## tetragonal Cs2PbBr4Cl2 [#139]
r2SCAN+rVV10 results
magnetic moment: 0.00 μB per atom

## Sb2Si2O7 [Imm2]
HSE06 results
magnetic moment: 0.00 μB per atom

## trigonal CH3NCl5 [#147]
r2SCAN+D4 results
magnetic moment: 0.00 μB per atom

## cubic U4Ir7Be6 [#229]
r2SCAN results
magnetic moment: 0.00 μB per atom

## Co2Be2Si [I4/mmm]
r2SCAN results
magnetic moment: 0.00 μB per atom

## rhombohedral Al7Se10 [#155]
HSE06 results
magnetic moment: 0.00 μB per atom

## trigonal Rb2TeO3 [#164]
HSE06 results
magnetic moment: 0.00 μB per atom

## monoclinic Mg3P2 [#12]
r2SCAN results
magnetic moment: 0.00 μB per atom

## cubic Tl3VO4 [#217]
r2SCAN+rVV10 results
magnetic moment: 0.00 μB per atom

## A15 Nb3Ge
PBE results
magnetic moment: 0.00 μB per atom

## tetragonal CsCd4As3 [#123]
PBE results
magnetic moment: 0.00 μB per atom

## cubic YThMn4 [#216]
r2SCAN results
magnetic moment: 0.00 μB per atom